Relaxed structures from a DFT study of a neutral Sn atom on Si's site in clean Si(001)-2×1, with its top layer of As

They can include metastable forms and reference structures, such as a clean host or a free molecule. Learned potentials proposed many of the starting structures, and made any amorphous part.

A slab (As16H32Si207Sn), relaxed in r2SCAN+rVV10 with the first 64 atoms held:
256
Lattice="15.3748 0 0 0 15.3748 0 0 0 32.5" pbc="T T F"
H 1.133 1.922 6
H 2.711 1.922 6
H 4.977 1.922 6
H 6.554 1.922 6
H 8.82 1.922 6
H 10.398 1.922 6
H 12.664 1.922 6
H 14.242 1.922 6
H 1.133 5.766 6
H 2.711 5.766 6
H 4.977 5.766 6
H 6.554 5.766 6
H 8.82 5.766 6
H 10.398 5.766 6
H 12.664 5.766 6
H 14.242 5.766 6
H 1.133 9.609 6
H 2.711 9.609 6
H 4.977 9.609 6
H 6.554 9.609 6
H 8.82 9.609 6
H 10.398 9.609 6
H 12.664 9.609 6
H 14.242 9.609 6
H 1.133 13.453 6
H 2.711 13.453 6
H 4.977 13.453 6
H 6.554 13.453 6
H 8.82 13.453 6
H 10.398 13.453 6
H 12.664 13.453 6
H 14.242 13.453 6
Si 0 1.922 6.968
Si 3.844 1.922 6.968
Si 7.687 1.922 6.968
Si 11.531 1.922 6.968
Si 0 5.766 6.968
Si 3.844 5.766 6.968
Si 7.687 5.766 6.968
Si 11.531 5.766 6.968
Si 0 9.609 6.968
Si 3.844 9.609 6.968
Si 7.687 9.609 6.968
Si 11.531 9.609 6.968
Si 0 13.453 6.968
Si 3.844 13.453 6.968
Si 7.687 13.453 6.968
Si 11.531 13.453 6.968
Si 0 0 8.327
Si 3.844 0 8.327
Si 7.687 0 8.327
Si 11.531 0 8.327
Si 0 3.844 8.327
Si 3.844 3.844 8.327
Si 7.687 3.844 8.327
Si 11.531 3.844 8.327
Si 0 7.687 8.327
Si 3.844 7.687 8.327
Si 7.687 7.687 8.327
Si 11.531 7.687 8.327
Si 0 11.531 8.327
Si 3.844 11.531 8.327
Si 7.687 11.531 8.327
Si 11.531 11.531 8.327
Si 1.922 0 9.683
Si 5.765 0 9.691
Si 9.61 0 9.683
Si 13.453 0 9.691
Si 1.922 3.844 9.684
Si 5.757 3.83 9.679
Si 9.618 3.83 9.67
Si 13.453 3.844 9.692
Si 1.922 7.687 9.684
Si 5.767 7.687 9.691
Si 9.608 7.687 9.683
Si 13.453 7.687 9.693
Si 1.922 11.531 9.684
Si 5.757 11.545 9.679
Si 9.618 11.545 9.67
Si 13.453 11.53 9.692
Si 1.921 1.922 11.04
Si 9.61 1.918 11.043
Si 5.746 5.745 11.031
Si 9.629 5.745 11.015
Si 1.922 5.765 11.042
Si 1.921 9.609 11.042
Si 5.746 9.629 11.031
Si 9.629 9.63 11.015
Si 1.921 13.453 11.04
Si 9.61 13.456 11.043
Si 5.765 1.918 11.058
Si 13.454 1.922 11.056
Si 13.453 5.766 11.058
Si 13.453 9.609 11.058
Si 5.765 13.456 11.058
Si 13.454 13.453 11.056
Si 7.696 5.631 12.317
Si 7.696 9.743 12.317
Si 0.009 1.922 12.41
Si 3.833 1.921 12.41
Si 7.696 1.901 12.413
Si 11.523 1.921 12.41
Si 0.009 5.766 12.412
Si 3.834 5.763 12.414
Si 11.522 5.764 12.415
Si 0.009 9.609 12.412
Si 3.834 9.612 12.414
Si 11.522 9.611 12.415
Si 0.009 13.453 12.41
Si 3.833 13.454 12.41
Si 7.696 13.474 12.413
Si 11.523 13.454 12.41
Si 0.013 0 13.772
Si 3.828 0 13.773
Si 7.701 0 13.779
Si 11.517 0 13.773
Si 0.015 3.843 13.772
Si 3.827 3.841 13.773
Si 7.703 3.807 13.774
Si 11.521 3.841 13.773
Si 0.013 7.687 13.775
Si 3.789 7.687 13.776
Sn 7.704 7.687 13.786
Si 11.553 7.687 13.779
Si 0.015 11.532 13.772
Si 3.827 11.534 13.773
Si 11.521 11.534 13.773
Si 7.703 11.568 13.774
Si 5.762 0 15.107
Si 13.453 0 15.105
Si 5.763 3.844 15.104
Si 13.456 3.843 15.106
Si 13.472 7.687 15.111
Si 5.763 11.531 15.104
Si 13.456 11.532 15.106
Si 1.92 0 15.164
Si 9.611 0 15.166
Si 1.921 3.843 15.165
Si 9.615 3.844 15.164
Si 1.9 7.687 15.17
Si 5.622 7.687 15.211
Si 1.921 11.532 15.165
Si 9.615 11.53 15.164
Si 9.751 7.687 15.275
Si 1.921 1.921 16.538
Si 5.763 1.923 16.455
Si 9.612 1.923 16.539
Si 13.454 1.921 16.455
Si 5.74 5.743 16.489
Si 1.92 5.762 16.542
Si 13.456 5.762 16.459
Si 1.92 9.612 16.542
Si 5.741 9.632 16.489
Si 13.456 9.612 16.459
Si 1.921 13.454 16.539
Si 5.763 13.452 16.456
Si 9.612 13.452 16.539
Si 13.454 13.454 16.455
Si 9.636 5.742 16.576
Si 9.637 9.633 16.576
Si 3.886 1.922 17.859
Si 7.644 1.923 17.855
Si 11.578 1.921 17.86
Si 15.331 1.921 17.858
Si 3.871 5.747 17.885
Si 11.595 5.747 17.886
Si 7.644 5.767 17.86
Si 15.331 5.762 17.862
Si 3.871 9.628 17.885
Si 7.644 9.608 17.86
Si 11.595 9.628 17.886
Si 15.331 9.613 17.862
Si 3.885 13.453 17.86
Si 7.644 13.453 17.855
Si 11.578 13.453 17.86
Si 15.331 13.454 17.859
Si 3.907 0 19.219
Si 7.626 0 19.216
Si 11.599 0 19.219
Si 15.313 0 19.22
Si 3.894 3.83 19.239
Si 7.623 3.843 19.218
Si 11.606 3.83 19.239
Si 15.309 3.84 19.223
Si 3.905 7.687 19.223
Si 7.626 7.688 19.221
Si 11.602 7.687 19.224
Si 15.313 7.688 19.22
Si 3.894 11.545 19.239
Si 7.623 11.532 19.218
Si 11.606 11.545 19.239
Si 15.309 11.535 19.223
Si 9.612 0 20.446
Si 9.608 3.841 20.449
Si 9.614 7.687 20.447
Si 9.608 11.533 20.45
Si 1.923 0 20.451
Si 1.911 3.835 20.464
Si 1.921 7.687 20.453
Si 1.911 11.539 20.464
Si 5.768 0 20.703
Si 13.456 0 20.709
Si 5.765 3.841 20.707
Si 13.46 3.835 20.72
Si 5.766 7.687 20.705
Si 13.458 7.687 20.71
Si 5.765 11.534 20.707
Si 13.46 11.54 20.721
Si 1.916 1.915 21.765
Si 9.609 1.92 21.753
Si 1.92 5.765 21.757
Si 9.611 5.765 21.751
Si 1.919 9.61 21.757
Si 9.61 9.61 21.751
Si 1.916 13.46 21.764
Si 9.609 13.455 21.753
Si 5.766 1.92 22.117
Si 13.458 1.915 22.129
Si 5.766 5.765 22.115
Si 13.457 5.765 22.121
Si 5.766 9.61 22.115
Si 13.456 9.61 22.121
Si 5.767 13.455 22.117
Si 13.458 13.459 22.129
Si 0.176 1.914 23.296
Si 3.67 1.92 23.281
Si 7.863 1.92 23.279
Si 11.355 1.92 23.28
Si 0.177 5.766 23.285
Si 3.67 5.765 23.277
Si 7.864 5.766 23.276
Si 11.357 5.765 23.277
Si 0.176 9.609 23.285
Si 3.669 9.609 23.278
Si 7.863 9.609 23.276
Si 11.356 9.609 23.277
Si 0.177 13.461 23.296
Si 3.67 13.455 23.28
Si 7.863 13.456 23.279
Si 11.355 13.455 23.279
As 0.655 0 24.728
As 3.205 0 24.712
As 8.332 0 24.708
As 10.881 0 24.707
As 0.652 3.844 24.711
As 3.202 3.844 24.706
As 8.336 3.844 24.702
As 10.885 3.844 24.704
As 0.65 7.687 24.712
As 3.199 7.687 24.704
As 8.333 7.687 24.703
As 10.883 7.687 24.702
As 0.653 11.531 24.711
As 3.202 11.532 24.706
As 8.336 11.532 24.702
As 10.885 11.531 24.704
